DFT results

According to harmonic transition-state theory on r²SCAN+rVV10//rev-vdW-DF2, the reaction SiH3N(CH3)2* → N(CH3)2* + SiH3* on Si-terminated IrSi(011) (axes b < a < c) precovered with 2.5 CH2CHCH2 per nm² (1.57 nm² cell) (remark: the same calculation in rev-vdW-DF2 missed its lab check on clean surfaces' barriers; the layer rearranges into a higher form than its reference, and a lower one may exist; the path may rise further; any barrier to entering the layer is left out; only an estimate, as no saddle converged; may be too fast, as any rise to the separated fragments isn't counted) has a log10 of the reaction probability per collision from the gas (300 °C, if the layer doesn't block it) of -5.3.
At the ωB97M-V/SMD//B3LYP-D4 level, the aqueous cleavage of the Si-Si bond of SiHF2-SiH3 (a cluster model of silicon) by water (helped by NH3) (3 further explicit waters, etchant at 1 mol/L, associative path) (remark: this method missed its lab check) shows a Gibbs energy of the reactant complex relative to the separated reactants (25 °C) of 25.1 kJ/mol, a Gibbs energy of the first transition state relative to the separated reactants (Si-O forms and 2 H transfers, 25 °C) of 27.4 kJ/mol, a Gibbs energy of the first intermediate relative to the separated reactants (adduct, 25 °C) of -23.7 kJ/mol, a Gibbs energy of the second transition state relative to the separated reactants (Si-Si breaks, 25 °C) of 30.1 kJ/mol, a Gibbs energy of the second intermediate relative to the separated reactants (with the bond broken and a new group on the center, 25 °C) of 16.5 kJ/mol and a Gibbs energy of the third transition state relative to the separated reactants (2 H transfers, 25 °C) of 24.6 kJ/mol.
At the optB88-vdW//rev-vdW-DF2 level, CH2OH on the COD-covered Ru(0001) surface (1.3 COD nm⁻²) (1.59 nm² cell, cod: 1,5-cyclooctadiene) (remark: the same calculation in rev-vdW-DF2 missed its lab check on clean surfaces) shows a formation energy (against CH4(g), H2O(g) and H2(g)) of 1.00 eV.
At the r²SCAN-D4//ωB97X-D3(BJ) level, the Al(CH3CH)(C2H5)2 + HF abstraction channel of the gas-phase F + Al(C2H5)3 reaction shows a reaction enthalpy at 298 K of -188.7 kJ/mol.
According to r²SCAN-D4//ωB97X-D3(BJ), the product complex of the gas-phase abstraction Sb(N(CH3)2)3 + O → Sb(CH3NCH2)(N(CH3)2)2 + OH (triplet spin state) (remark: not checked against measurements) has an enthalpy at 298 K relative to the separated reactants of -251.2 kJ/mol.
According to r2SCAN meta-GGA, an O atom (bonded to 1 Ga and 3 Zn; 3.91 Å from the defect) at two interstitial H from a split H2 (charge 0; as one H on metal and a hydroxyl; the metals nearest to either H are Zn at 1.7 Å, Zn at 1.8 Å, Zn at 2.2 Å, In at 2.6 Å and In at 2.8 Å) in amorphous multicomponent oxide with In, Ga and Zn cations in a mole ratio of 2:1:3 (remark: not checked against measurements; a learned potential made the glass; with the core hole its sign may differ) has an initial-state O 1s binding-energy shift (relative to its element's mean in the defect-free film) of -0.30 eV and an initial-state O 1s binding-energy shift (relative to the same atom without the defect) of -0.03 eV.
At the optB86b-vdW on r²SCAN geometries level, vacancy-mediated migration of Os in W (space group Pm-3n, no. 223) (replacing tungsten, with a tungsten-site vacancy as its partner) (remark: not checked against measurements) shows a migration barrier (in all three dimensions) of 3.35 eV, a top of the highest hop in which the guest moves (above the lowest guest-vacancy pair) of 3.35 eV and a solute-vacancy binding energy (positive if they attract) of 0.20 eV.
According to rev-vdW-DF2, Ni(dmap)2 adsorbed on Al/Ni-terminated NiAl(110) precovered with 2.4 CH3 per nm² (1.64 nm² cell, dmap: 1-dimethylamino-2-propoxide) has a shortest bond from adsorbate O to surface Al of 1.84 Å, a longest C-C bond length within the adsorbate of 1.53 Å, a longest Ni-O bond length within the adsorbate of 2.05 Å, a C-O bond length within the adsorbate of 1.43 Å, a longest Ni-N bond length within the adsorbate of 2.23 Å and a longest C-N bond length within the adsorbate of 1.49 Å.
At the rev-vdW-DF2 level, the dissociation of adsorbed CF2 into adsorbed CF and F on Ir(100) shows a C-F distance in the transition state (breaking bond) of 1.72 Å, a magnitude of the transition state's imaginary frequency (rigid slab) of 313 cm-1, a net Bader charge on the adsorbate in the transition state of -0.54 e and a zero-point correction to the forward barrier of -0.04 eV.
At the LAK on r²SCAN geometries level, an In atom (bonded to 6 O; 2.63 Å from the defect) at interstitial H (charge -1; as a hydroxyl; nearest metals In at 2.6 Å, In at 2.6 Å, Ga at 2.7 Å, Ga at 2.8 Å and Ga at 3.0 Å) in amorphous multicomponent oxide with In, Ga and Zn cations in a mole ratio of 1:2:1 (remark: such values missed their lab check, which had only other elements; a learned potential made the glass; metals trap two of the electrons, and in HSE06 such forms are almost never as stable as charge +1; includes a lasting rearrangement of the glass) shows a quadrupole coupling C_Q of ¹¹⁵In of -161 MHz.
At the r²SCAN on HSE06 geometries level, the Al_{Si}–Se_{Si} pair in diamond cubic Si (space group Fd-3m, no. 227) (charge 0, spin 1/2, about C3v symmetry, nucleus: Si with 4 Si at 2.35 to 2.36 Å, 5.83 Å from the atom with the most spin, mean of 3 alike) (remark: probably depends on the cell's size) shows a net spin on the atom (in its Voronoi cell) of 0.005 electrons.
According to DD-r²SCAN, Fe on Al's site in rhombohedral LaAlO3 (space group R-3c) (net spin 3 μB at charge +2 and 2 μB at charge +1) (remark: the spin is unsure; a lower electronic state was found; such values missed their lab check) has an emission width at 0 K (electron capture at charge +2) of 0.49 eV.
According to transition-state theory on RPBE with r²SCAN+rVV10's prefactor, a Ge adatom on Zn(0001) (remark: the same calculation in r2SCAN+rVV10 missed its lab check on barriers; only a scale, as the barrier is under 3 kT) has a rate per path of hopping in the easiest direction (100 °C) of 2.1e+11 s⁻¹, a rate per path of hopping in the easiest direction (250 °C) of 4.4e+11 s⁻¹ and a rate per path of hopping in the easiest direction (400 °C) of 6.6e+11 s⁻¹.
At the DD-r²SCAN level, the Be_{Ga}–Ca_{Ga} pair in wurtzite GaN (spin-polarized, total moment 0 μB at charge state 0 and 1 μB at charge state -1) (remark: the carrier changes its orbital on the way; one vibration describes it poorly; such barriers missed their lab check, and real ones can be far lower) shows a classical capture barrier from the configuration-coordinate curves (hole capture at charge -1) of 0.35 eV.
At the LAK on r²SCAN geometries level, an O atom (bonded to 2 In and 2 Ga; 2.78 Å from the defect) at interstitial H (charge -1; as H on metal; nearest metals Zn at 1.6 Å, In at 2.6 Å, Zn at 2.7 Å, Ga at 3.1 Å and Zn at 3.1 Å) in amorphous multicomponent oxide with In, Ga and Zn cations in a mole ratio of 5:1:6 (remark: such values missed their lab check; a learned potential made the glass; usually not the lowest form at this charge; includes a lasting rearrangement of the glass) shows a quadrupole coupling C_Q of ¹⁷O of 3.30 MHz.
According to transition-state theory with Eckart tunneling on r²SCAN-D4//ωB97X-D3(BJ) (ωB97X-V for some structures), the gas-phase oxidative addition Ru(cymene) + H2S → RuH(cymene)(SH) (cymene: p-cymene) (remark: the same calculation in ωB97M-V missed its lab check on rates; in ωB97M-V at 300 °C it's limited by collisions, so only an upper bound; needs a change of spin, so may be far slower; overstated, as the saddle lies below the reactants; may be far slower at low pressure) has a log10 of the rate constant in cm³ molecule⁻¹ s⁻¹ (100 °C, triplet path, high-pressure limit) of -9.4, a log10 of the rate constant in cm³ molecule⁻¹ s⁻¹ (200 °C, triplet path, high-pressure limit) of -9.3, a log10 of the rate constant in cm³ molecule⁻¹ s⁻¹ (300 °C, triplet path, high-pressure limit) of -9.3 and a log10 of the rate constant in cm³ molecule⁻¹ s⁻¹ (400 °C, triplet path, high-pressure limit) of -9.3.